bcc W(100) capped with a thin melt-quenched WO3 layer, film areal density 45×10¹⁴ cm⁻², averaged over 2 structural models, A = 161 Å²
functional: r2SCAN meta-GGA
remark: a learned potential made the layer; the bare face reconstructs in this cell
d_W-O (mean, added atom–substrate bonds): 2.08 angstrom
mean tungsten–tungsten bond length between added atoms and the underlying surface: 2.91 angstrom

bare Ru(0001), reaction [C6H15O3Si]* + HfCp(NMe2)3 → NMe2* + [C6H15O3Si]Hf(C5H5)(NMe2)2* (HfCp(NMe2)3 = (cyclopentadienyl)tris(dimethylamido)hafnium) at a full inhibitor layer of trimethoxy(propyl)silane (bound by Si(nPr)(OMe)3 → SiC6H15O3* + ½ H2; 1.9 per nm²), 1.57 nm² cell, gas at 10 Pa
functional: transition-state theory on optB88-vdW//r²SCAN+rVV10
remark: not checked against measurements; an unconfirmed saddle; with estimated vibrations
log10(k/s⁻¹) from the adsorbed state at 250 °C: -15.6

polar orthorhombic (Pca21) HfO2 with Cd on 3.12% of the cation sites and compensating vacancies on 1.56% of the O sites, stress-free, one quasi-random Hf31CdO63 cell, single domain, axis 1 the long one and 3 along the polarization as counted from fluorite
functional: DFT-LDA
remark: not checked against measurements
d33 piezoelectric coefficient: -2.3 pm/V
d31 piezoelectric coefficient: -1.0 pm/V
d32 piezoelectric coefficient: -2.2 pm/V
d15 piezoelectric coefficient: -1.2 pm/V
d24 piezoelectric coefficient: 7.4 pm/V
clamped-film piezoelectric coefficient d33,f along c: -3.38 pm/V

gas-phase dissociation GeMeBr⁺ → GeBr + CH3⁺
functional: ωB97M-V//ωB97X-D3(BJ)
remark: not checked against measurements
ΔE_diss(0 K): 3.76 eV

SrHfO3 (perovskite, 8 f.u.) with 1 Al-for-Hf and 1 Ta-for-Hf substitutions, lowest arrangement found, stress-free, space group P-1, pseudocubic axes a ≤ b ≤ c, single domain at 0 K and fixed strain
functional: r²SCAN+rVV10 with PBEsol's Born charges and ε∞
remark: this method missed its lab check
isotropic average of the static dielectric tensor: 33.1
static k-value in the a direction: 31.0
b-axis static dielectric constant: 32.6
total (ionic + electronic) dielectric constant in the c direction: 35.8

clean W(110), (cyclopentadienyl)tris(dimethylamido)hafnium adsorbed on a full inhibitor layer of butylphosphonic acid (bound by BuPO3H2 → PC4H10O3* + ½ H2; 5.4 per nm²), less one molecule per cell,, 1.48 nm² surface unit cell
functional: optB88-vdW//r²SCAN+rVV10
remark: not checked against measurements; the reference layer relaxed to a lower form
adsorption energy for molecular (undissociated) adsorption, negative if favorable: -0.80 eV

tetragonal (P4mm) PbTiO3(001) sandwiched between short-circuited Cr(001) electrodes, ferroelectric thickness 17 cation layers, TiO2 terminal planes, bcc chromium contacts strained to match the film, ideally abrupt interfaces, one domain
functional: PBEsol on r²SCAN+rVV10 geometries
remark: the same calculation in HSE06 missed its lab check; carriers spilled into the film in r2SCAN+rVV10, so barriers and fields reflect a pinned band edge, not the interface
electron barrier height for polarization directed away from the interface: 0.16 eV
electron injection barrier at the electrode to which the polarization points: -0.29 eV
EF − EV at the interface that the polarisation points away from: 1.49 eV
EF − EV at the interface that the polarisation points towards: 1.94 eV

gas-phase reaction RhCp(vtms)(CO) → RhCp(vtms) + CO, vtms: vinyltrimethylsilane
functional: a collision-limit estimate on PBE0-D3(BJ)
remark: not checked against measurements
upper-bound log10 k(p→∞) at 200 °C, with k in s⁻¹: -2.3
upper-bound log10 k(p→∞) at 300 °C, with k in s⁻¹: 1.2
upper-bound log10 k(p→∞) at 400 °C, with k in s⁻¹: 3.7

tetragonal (P42/nmc) ZrO2 with Ge on 12.5% of the cation sites, with the dopants filling adjacent cation planes in turn, normal to the polar phase's a axis, stress-free, Zr28Ge4O64 cell
functional: HSE06 hybrid DFT
remark: the same calculation in r2SCAN+rVV10 missed its lab check; the tetragonal cell is distorted, and is tetragonal only on average
mean static dielectric constant at fixed strain: 38.0
ε_min^S (static, smallest principal value): 21.1
intermediate principal static dielectric constant at constant strain: 45.4
maximum principal value of the clamped static dielectric tensor (constant strain): 47.6

the aqueous oxidation of the Si-H bond of Si(GeH3)2(SiH3)-H (a cluster model of SiGe) by HO2⁻, 3 further explicit waters, etchant at 1 mol/L, multistep oxidation
functional: ωB97M-V/C-PCM//B3LYP-D4
remark: this method missed its lab check; probably too high, as this functional overestimates saddles with a long O-O bond
ΔG(TS2) vs. separated reactants (H–O forming, Si–H and O–O breaking, 25 °C): 89.1 kJ/mol

sphalerite-structure AlN:(Zn,Zr) with 16.7 at.% Zn and 16.7 at.% Zr relative to all cations, cell and ions relaxed to zero stress, single Al32Zn8Zr8N48 SQS cell
functional: GGA-PBEsol
remark: not checked against measurements
a: 4.504 angstrom

SiC [P63mc], interstitial C at the Si core of the basal 90° Shockley partial, 4H polytype, Burgers vector 1/3⟨1-100⟩, line along ⟨11-20⟩, glide plane (0001), core structure: glide set, with the double-period reconstruction, one defect per 12.3 Å of line
functional: HSE06 on r²SCAN geometries
remark: the same calculation in r2SCAN missed its lab check in Si; the core shifts or is rebuilt, so it depends on the defects' spacing
binding energy to the dislocation in charge state 0 (positive = attractive): 3.73 eV
binding energy to the dislocation in charge state +2 (positive = attractive): 3.65 eV
binding energy to the dislocation in charge state +1 (positive = attractive): 3.75 eV
binding energy to the dislocation in charge state -1 (positive = attractive): 4.04 eV
binding energy to the dislocation in charge state -2 (positive = attractive): 4.14 eV

surface reaction NH* + O* → OH* + N* on the Ir(111) surface
functional: optB88-vdW//rev-vdW-DF2
remark: not checked against measurements
ΔE_rxn (species adsorbed separately): 0.49 eV

(Mg, Ge)-codoped w-GaN with Mg on 4.17% and Ge on 4.17% of cation sites, stress-free, Ga44Mg2Ge2N48 SQS supercell, one configuration, monodomain
functional: GGA-PBEsol
remark: the same calculation in r2SCAN+rVV10 missed its lab check
d33 piezoelectric coefficient: 2.8 pm/V
d31 piezoelectric coefficient: -1.5 pm/V
d15 piezoelectric coefficient: -3.3 pm/V
clamped-film piezoelectric coefficient d33,f along c: 2.09 pm/V

gaseous CuCl(OH), name: chloro(hydroxo)copper
functional: binary-encounter-Bethe (BEB) theory on Hartree-Fock orbitals with an ωB97M-V threshold
remark: not checked against measurements; Hartree-Fock's electronic state may differ from DFT's
electron-impact TICS at 12 eV: 0.261 Å²
electron-impact TICS at 15 eV: 1.14 Å²
electron-impact TICS at 20 eV: 2.79 Å²
electron-impact TICS at 30 eV: 5.11 Å²
electron-impact TICS at 50 eV: 7.22 Å²
electron-impact TICS at 70 eV: 7.82 Å²

W(CH3NCH2) on Si-terminated tetragonal WSi2(112)
functional: rev-vdW-DF2
remark: this method missed its lab check
E_f (vs. W(s), CH4(g), NH3(g), H2(g)): 1.83 eV

thiophene adsorbed on Si(100)-(2×1), with one Cl on each dimer atom, non-dissociative adsorption, θ = 0.85 nm⁻²
functional: r²SCAN+rVV10
E_def(surface): 0.00 eV
adsorbate distortion energy: 0.00 eV
interaction energy of the deformed adsorbate and surface: -0.28 eV
nonlocal correlation contribution to the adsorption energy (dispersion): -0.19 eV

amorphous InGaZnO4 of low density (5.24 g/cm³), O atom (bonded to 1 In and 2 Ga; 2.85 Å from the defect) at an O vacancy holding two H (charge +2; as one H on metal and a hydroxyl; the missing O was bonded to 2 Ga and 2 Zn; nearest metals Ga at 1.8 Å, Ga at 1.9 Å, Zn at 2.6 Å, Zn at 3.4 Å and Zn at 3.6 Å)
functional: LAK on r²SCAN geometries
remark: such values missed their lab check; a learned potential made the glass; includes a lasting rearrangement of the glass
C_Q(¹⁷O): 5.19 MHz

a-SiO2 functionalized with OH at 4.1 groups/nm², surface O atom (bonded to Si, and to Hf of the adsorbate; 0.5 Å below the adsorbate-free surface's top heavy atom; one of 2 alike) beside the adsorbed product of the step O-H* + O-HfCl3* → (O)2HfCl2* + HCl (earlier: HfCl4 binds at O-H and loses Cl as HCl), adsorbed at an areal density of 0.69/nm²
functional: r²SCAN ΔSCF on r²SCAN+rVV10 geometries
remark: its lab check passed, but had no case like this; one small patch, and a learned potential made the glass; the surface is metastable, as it has a lower form; the product may have lower forms
binding energy Eb of the oxygen 1s level with respect to the vacuum level of the surface without adsorbates (calibrated to one measured line): 537.59 eV
ΔBE(O 1s) vs. the substrate peak: -0.62 eV
O 1s XPS shift due to initial-state effects, measured from the substrate's own peak: -0.16 eV
final-state (screening) contribution to the O 1s binding energy shift from the substrate line: -0.46 eV

LiF(100), top Li atom (originally bonded to 5 F) carrying 1 CO, surface unit cell of 1.18 nm²
functional: r²SCAN+rVV10
net Bader charge on the Li atom: 0.91 e
net Bader charge of all ligands: -0.01 e
outward atomic displacement of Li: 0.06 angstrom
shortest Li-surface bond distance, d_min: 1.98 angstrom
no. of Li-surface bonds left: 5

the gas-phase dissociative electron attachment e⁻ + TiOI2 → TiI2 + O⁻
functional: ωB97M-V//ωB97X-D3(BJ)
remark: not checked against measurements; unsure, as CCSD(T) disagrees
thermochemical onset at 0 K: 4.68 eV

[Pb(SO4)(H2O)3] (solvent: water), distorted seesaw, singlet, ligand bound by 1 sulfuryl O; ligand, in any protonation state: sulfate
functional: B3LYP-D4/C-PCM with no outer waters
bond distance d(O–H) for the H with the most positive atomic charge: 0.971 angstrom
zero-point energy correction: 239.0 kJ/mol
coordination number of Pb: 4

acetylacetone (enol) adsorbed on bare RuO2(110), coverage 0.85 per nm², reacted: split into C5H7O2 (on Ru) and H (on O), 1 O-H bond opened
functional: rev-vdW-DF2
remark: the same calculation in r2SCAN+rVV10 missed its lab check; other products may be lower
reactive adsorption energy from the gas (negative if exothermic): -2.46 eV

aqueous species Co(C3H4N2)(OH)(H2O)4⁺, octahedral, quartet, ligand bound by 1 ring N, protonated at ring N; ligand, in any protonation state: imidazole
functional: ωB97M-V/SMD//B3LYP-D4 with no outer waters
Co–N(ring) Wiberg bond index: 0.21
WBI(Co–OH): 0.33
lowest Co–OH2 Wiberg bond index: 0.12
largest Co–water Wiberg bond order: 0.13

a-Si3N4 with 4.3 NH2/nm² and 4.3 NH/nm², dicarbonyl(cyclopentadienyl)(ethyl)ruthenium adsorbed on a full inhibitor layer of acetic acid (bound by AcOH + NH2* → C2H3O2* + NH3; 4.3 per nm²), less one molecule per cell,, 1.16 nm² surface unit cell
functional: transition-state theory on ωB97M-V//r²SCAN+rVV10
remark: not checked against measurements; one patch of a glass that a learned potential made; the slab has a lower form; with estimated vibrations
Arrhenius parameter Ea of molecular desorption at 250 °C: 0.83 eV
log10 of the molecular desorption rate constant in s⁻¹ at 150 °C: 8.1
log10 of the molecular desorption rate constant in s⁻¹ at 250 °C: 10.0
log10 of the molecular desorption rate constant in s⁻¹ at 350 °C: 11.2

splitting of a free SiFBrI2 molecule into neutral SiBrI2 and F fragments
functional: ωB97M-V//ωB97X-D3(BJ)
remark: not checked against measurements
bond dissociation energy at 0 K: 6.26 eV

gas-phase dissociative electron attachment e⁻ + Fe(OH)(Me-amd) → Fe(OH) + Me-amd⁻, Me-amd: N,N'-dimethylacetamidinato
functional: B2GP-PLYP-D3(BJ)//ωB97X-D3(BJ)
remark: not checked against measurements; a ground state's spin is unsure
thermochemical onset at 0 K: 2.43 eV

freestanding (011)-oriented Hf0.5Zr0.5O2 thin film 4 cation layers thick, cut from the ferroelectric orthorhombic Pca2_1 phase, polarization along the c axis, alternating Hf/Zr layers, per 37 Å² surface cell: 3 adsorbed H2O per side, 1 H⁺ moved from the positive to the negative side
functional: one-shot HSE06 on r²SCAN+rVV10 orbitals and geometries
remark: not checked against measurements; sensitive to the arrangement of H; the k-mesh can miss a band edge
surface ionization energy at the positive end of the polarization: 7.52 eV
ionization energy of the negative polar surface: 6.68 eV
Eea (positively polarised face): 1.83 eV
electron affinity E_vac − EC on the side with negative bound polarization charge: 0.99 eV
computed E_gap (counting any surface states): 5.69 eV

aqueous cleavage of the Si-O bond of Si(OSiH3)2(SiH3)-OSiH3 (a cluster model of silicon's native oxide) by F⁻, 3 added explicit waters, c(etchant) = 1 mol/L, along the associative path
functional: ωB97M-V/C-PCM//B3LYP-D4
remark: this method missed its lab check; the change with temperature is unreliable
log10 of the pseudo-first-order Eyring rate constant per bond in s⁻¹ at 80 °C and 1 mol/L etchant: 1.0

gas-phase reaction Ta(NtBu)(OtBu)3 → Ta(NtBu)(OtBu)2 + OtBu
functional: a collision-limit estimate on r²SCAN-D4//PBE0-D3(BJ)
remark: not checked against measurements
upper-bound log10 k(p→∞) at 200 °C, with k in s⁻¹: -30.1
upper-bound log10 k(p→∞) at 300 °C, with k in s⁻¹: -21.0
upper-bound log10 k(p→∞) at 400 °C, with k in s⁻¹: -14.6

the gas-phase reaction RuCl4 → RuCl3 + Cl
functional: ωB97M(2)//PBE0-D3(BJ)
remark: not checked against measurements; a ground state's spin is unsure
enthalpy of bond dissociation at 298 K: 256.6 kJ/mol

product complex for the gas-phase abstraction reaction MoO2F2 + SiH3 → MoO2F + SiH3F, 2S+1 = 2
functional: PW6B95-D3(BJ)//ωB97X-D3(BJ)
remark: not checked against measurements
ΔH(298 K) relative to separated reactants: -126.8 kJ/mol